Calculated properties

Crystal  Space group  System  Method  Remark  Result
bare NiSi(010), in the setting Pnma, whose b is the shortest axis  -  Cl atom (in Cl3Nb; bonded to Nb, and to Ni of the surface) of reacted NbCl5 (split into Cl3Nb (on Ni and Si), Cl (on Si) and Cl (on Ni and Si)), coverage 0.89 per nm²  r²SCAN ΔSCF on r²SCAN+rVV10 geometries  not checked against measurements; the thin slab distorts; the surface is metastable, as it has a lower form; other products may be lower  ΔEB(Cl 2p3/2) + Φ(adsorbate-free surface), relative to the average over 5 Cl bonded to Nb in gaseous NbCl₅ -2.87 eV; initial-state part of the Cl 2p3/2 shift (relative to Cl bonded to Nb in gaseous NbCl5, a mean over 5 such atoms, after adding the adsorbate-free surface's work function) -0.64 eV; final-state (screening) part of the Cl 2p3/2 shift (relative to Cl bonded to Nb in gaseous NbCl5, a mean over 5 such atoms, after adding the adsorbate-free surface's work function) -2.23 eV
TaSi₂  P6₂22  tantalum-site hafnium  r2SCAN  -  Hf Bader charge 1.35 e; μ(Hf) 0 μB; trace of the relaxation volume tensor 4.1 Å³; shortest hafnium-silicon distance 2.63 Å; shortest hafnium-tantalum distance 3.23 Å
Ir-site Mg at the [1-10] symmetric tilt Σ3 (112) grain boundary in CsCl-type IrAl  -  solute coverage of one atom per 0.88 nm²  r2SCAN  not checked against measurements  Rice-Wang embrittlement energy per solute atom, signed negative for embrittlers and positive for cohesion enhancers, solute at its lowest-energy site on either fracture surface -2.07 eV; work of separation with solute minus that without, per area (solute at the most stable site of either fracture surface) -0.38 J/m²; surface segregation energy from a substitutional site in bulk IrAl, solute at its most stable site on either fracture surface (negative if bound) -2.97 eV
3C-SiC  F-43m  silicon-site tungsten, neutral defect with 2 unpaired electrons, concentration 1 × 10²⁰ cm⁻³  PBEsol (partly with r²SCAN force constants) + T-matrix and Boltzmann transport  the same calculation in r2SCAN missed its lab check; leaves out scattering by the defect's spin or reorientation; from a small supercell, whose images affect the defect strongly; the force constants are rough; sensitive to a small gap between the defect's levels  avg. phonon-defect relaxation rate 1/τ_def (f = 2 THz) 9.0 ns⁻¹; avg. phonon-defect relaxation rate 1/τ_def (f = 3 THz) 1100 ns⁻¹; avg. phonon-defect relaxation rate 1/τ_def (f = 4 THz) 66 ns⁻¹; avg. phonon-defect relaxation rate 1/τ_def (f = 6 THz) 52 ns⁻¹; avg. phonon-defect relaxation rate 1/τ_def (f = 8 THz) 95 ns⁻¹; avg. phonon-defect relaxation rate 1/τ_def (f = 12 THz) 96 ns⁻¹
amorphous Si₂N₂O with 1.7 × 10¹⁴ NH₂/cm², 3.4 × 10¹⁴ OH/cm² and 3.4 × 10¹⁴ NH/cm²  -  etch step (*O)SiF3 + H2O(g) → *OH + SiF3(OH)(g) (H2O breaking the last Si-O back bond; once the site has reacted with 2 HF; the site also has a dative bond to *NH2), at the Si whose 1.77 Å bond ruptures, initially bound to F at 1.64, 1.64 and 1.67 Å, N at 1.74 Å and O at 1.77 Å, lateral cell area 1.18 nm²  HSE06-D3(BJ)//r²SCAN+rVV10  its edge-sharing tetrahedra may be unusually reactive; one patch of a glass that a learned potential made; one site of one small amorphous model; other bonds change too; the reference surface relaxed to a lower form; the surface is metastable, as it has a lower form  computed post-step slab gap (thin slab, incl. surface states, free of gaseous products) 4.85 eV; vacuum-referenced energy of the slab's highest occupied state after reaction and desorption of any volatile product -5.70 eV; lowest unoccupied energy level of the slab relative to vacuum after the reaction step and removal of any gaseous product -0.85 eV
Ru(0001) (clean surface)  -  ordered monolayer of the amine C18H39N (R-NH2 → RNH2*, R = octadecyl), 5.29 molecules/nm², 1 per cell  rev-vdW-DF2  this kind of calculation missed its lab check; such tilts were far too large  chain tilt angle from the surface normal 2 degrees
cubic Y₂O₃  -  yttrium-site zinc, charge -2, spin 1/2, on the Y site with 6 O at a mean 2.28 Å, about C1 symmetry, nucleus: Zn with 3 O at 2.00 to 2.07 Å, part of the defect and with the most spin  DD-PBE0 on HSE06 geometries  this charge is never the stable one; the isotropic part lacks core polarization  ⁶⁷Zn Fermi contact parameter a 304 MHz; ⁶⁷Zn dipolar hyperfine coupling T (A∥ = a_iso + 2T) 12.1 MHz
aqueous equilibrium [HfF3(OH)(H2O)2] + HF + H2O ⇌ [HfF4(H2O)4]  -  -  ωB97M-V/SMD//B3LYP-D4 with no outer waters  not checked against measurements, and ωB97M-V/SMD's mean absolute error on binding constants is 9.3 log units  log K at 25 °C 5.7; standard Gibbs free energy of reaction at 25 °C -32.7 kJ/mol
amorphous oxide with a metal composition of In:Ga:Zn = 2:1:3  -  Zn atom (bonded to 4 O at 1.99 to 2.02 Å), melt-quench model no. 7, without defects  LAK on r²SCAN geometries  such values missed their lab check; a learned potential made the glass  ⁶⁷Zn C_Q 19.2 MHz
amorphous oxide with a metal composition of In:Ga:Zn = 1:2:1  -  In atom (bonded to 5 O; 3.12 Å from the defect) at an O vacancy (charge +2; the missing O was bonded to 2 In, 1 Ga and 1 Zn; nearest metals Ga at 2.1 Å, In at 2.3 Å, Zn at 2.6 Å, In at 3.1 Å and Zn at 3.3 Å)  LAK on r²SCAN geometries  such values missed their lab check, which had only other elements; a learned potential made the glass  ¹¹⁵In NMR quadrupolar coupling parameter C_Q -354 MHz
reaction MoO2(acac)2* → MoO2(acac)* + acac* on Mo(111)  -  acac: acetylacetonate  harmonic transition-state theory on RPBE//rev-vdW-DF2  no saddle, as the path falls straight to the products  log10(kf/s⁻¹) at 200 °C 10.6; log10(kf/s⁻¹) at 300 °C 11.0; log10(kf/s⁻¹) at 400 °C 11.3
hydroxylated monoclinic HfO2(-111), with 2.3 terminal OH and 2.3 bridging OH per nm²  -  reaction O-BCl2* + H2O → O-BCl(OH)* + HCl (co-reactant's ligand exchange; following O-H* + BCl3 → O-BCl2* + HCl; the grafted B is bonded to two O of the surface), 1.31 nm² cell  RPBE//r²SCAN+rVV10  not checked against measurements; other bonds change too; the reference surface relaxed to a lower form  energy of the separated products relative to the separated reactants -0.09 eV; energy of reaction with all products still adsorbed, relative to the isolated reactants -0.04 eV; E_des of the gas-phase product -0.04 eV